KCrAs2O7 (P-1, #2) by r2SCAN+U → dNN(As–O) 1.66 angstrom, dNN(Cr–O) 1.97 angstrom, dNN(K–O) 2.75 angstrom
HgCdOSe (Pca21, #29) by r2SCAN → dNN(Cd–O) 2.19 angstrom, dNN(Hg–O) 2.26 angstrom, dNN(Hg–Se) 2.57 angstrom
Ta3Pt (Pm-3n, #223) by r2SCAN → smallest tantalum–tantalum separation d_min 2.58 angstrom, dNN(Ta–Pt) 2.89 angstrom
Ca2P (I4/mmm, #139) by r2SCAN+rVV10 → dNN(Ca–P) 2.87 angstrom
LaTiO3Br (C2/m) by r2SCAN → dNN(Ti–O) 1.86 angstrom, dNN(La–O) 2.28 angstrom, dNN(La–Br) 3.14 angstrom
NiCo2Nb4Se12 (C2/m, #12) by r2SCAN+rVV10 → dNN(Ni–Se) 2.31 angstrom, dNN(Co–Se) 2.34 angstrom, dNN(Nb–Se) 2.52 angstrom
K2Mn3(AsO4)3 (C2/c, #15) by r2SCAN+U → dNN(As–O) 1.67 angstrom, dNN(Mn–O) 1.97 angstrom, dNN(K–O) 2.57 angstrom
MnPd2Ag (P4/mmm, #123) by r2SCAN → dNN(Mn–Pd) 2.76 angstrom, dNN(Pd–Ag) 2.76 angstrom
Sc2Mn2GeSiC (Cm, #8) by r2SCAN → dNN(Mn–C) 1.84 angstrom, dNN(Mn–Si) 2.34 angstrom, dNN(Sc–C) 2.39 angstrom, dNN(Mn–Ge) 2.41 angstrom
Sr2Au4Al3Ge (P-4m2) by r2SCAN → dNN(Au–Al) 2.57 angstrom, dNN(Au–Ge) 2.65 angstrom, dNN(Sr–Au) 3.40 angstrom
CuMg14VO16 (Pmmm, #47) by r2SCAN+U → dNN(V–O) 2.02 angstrom, dNN(Mg–O) 2.05 angstrom, dNN(Cu–O) 2.09 angstrom
V4C3 (R-3m, #166) by r2SCAN → dNN(V–C) 1.99 angstrom
K2AgCeCl8 (P-1, #2) by r2SCAN+rVV10 → dNN(Ag–Cl) 2.39 angstrom, dNN(Ce–Cl) 2.60 angstrom, dNN(K–Cl) 3.04 angstrom
Sc2CoSn2 (I41/amd) by r2SCAN → dNN(Sc–Co) 2.62 angstrom, dNN(Co–Sn) 2.65 angstrom
La2Co2In (Cmmm, #65) by r2SCAN → smallest cobalt–cobalt separation d_min 2.26 angstrom, dNN(Co–In) 3.05 angstrom, dNN(La–Co) 3.06 angstrom
SrAcAgS3 (Cmcm, #63) by r2SCAN+rVV10 → dNN(Ag–S) 2.53 angstrom, dNN(Ac–S) 2.98 angstrom, dNN(Sr–S) 3.01 angstrom
LaY2RhPd2Sn3 (Amm2, #38) by r2SCAN → dNN(Rh–Sn) 2.73 angstrom, dNN(Pd–Sn) 2.80 angstrom, dNN(Y–Pd) 3.03 angstrom, dNN(La–Pd) 3.08 angstrom
Eu2BrClF2 (P4mm, #99) by r2SCAN → dNN(Eu–F) 2.49 angstrom, dNN(Eu–Cl) 3.10 angstrom, dNN(Eu–Br) 3.16 angstrom
Ag3Ga4 (C2/m, #12) by r2SCAN → smallest gallium–gallium separation d_min 2.48 angstrom, dNN(Ag–Ga) 2.62 angstrom
BaMg3Ga (P21/m) by r2SCAN → dNN(Mg–Ga) 2.80 angstrom, dNN(Ba–Ga) 3.41 angstrom
C18H14N4O3 (P-1, #2) by r2SCAN+rVV10 → dNN(H–O) 0.99 angstrom, dNN(C–H) 1.08 angstrom, dNN(C–N) 1.16 angstrom, dNN(O–N) 1.30 angstrom, dNN(C–O) 1.35 angstrom, smallest carbon–carbon separation d_min 1.37 angstrom
CsInPo2 (I4/mcm) by r2SCAN+rVV10 → dNN(In–Po) 2.92 angstrom, smallest cesium–cesium separation d_min 3.81 angstrom
Y3MnGa3Ge2 (P-62m) by r2SCAN → dNN(Mn–Ga) 2.66 angstrom, dNN(Ga–Ge) 2.75 angstrom, dNN(Y–Mn) 2.90 angstrom
K4CaNp3O12 (Im-3m, #229) by r2SCAN → dNN(Np–O) 1.93 angstrom, dNN(Ca–O) 2.34 angstrom, dNN(K–O) 3.02 angstrom
Tb4MgIr (F-43m) by r2SCAN → dNN(Tb–Ir) 2.82 angstrom, smallest magnesium–magnesium separation d_min 3.07 angstrom, dNN(Tb–Mg) 3.33 angstrom
Rb2IF (P4/nmm, #129) by r2SCAN+rVV10 → dNN(Rb–F) 2.60 angstrom, dNN(Rb–I) 3.69 angstrom
PbNbVO6 (P3) by r2SCAN → dNN(V–O) 1.74 angstrom, dNN(Nb–O) 1.88 angstrom, dNN(Pb–O) 2.45 angstrom
Cs2NaCoH6 (P-3m1, #164) by r2SCAN → dNN(Co–H) 1.57 angstrom, dNN(Na–H) 2.24 angstrom, dNN(Cs–H) 3.04 angstrom
CaNi6Ga6 (Immm, #71) by r2SCAN → dNN(Ni–Ga) 2.46 angstrom, smallest nickel–nickel separation d_min 2.48 angstrom, dNN(Ca–Ga) 2.79 angstrom
Rh2Ge (P63/mmc) by r2SCAN → dNN(Rh–Ge) 2.44 angstrom, smallest rhodium–rhodium separation d_min 2.71 angstrom
Mg2Ir5ZnP2 (P4/mbm, #127) by r2SCAN → dNN(Ir–P) 2.31 angstrom, dNN(Mg–P) 2.60 angstrom, dNN(Ir–Zn) 2.64 angstrom
Y2Rh2In (Immm) by r2SCAN → smallest rhodium–rhodium separation d_min 2.66 angstrom, dNN(Rh–In) 2.73 angstrom, dNN(Y–Rh) 2.91 angstrom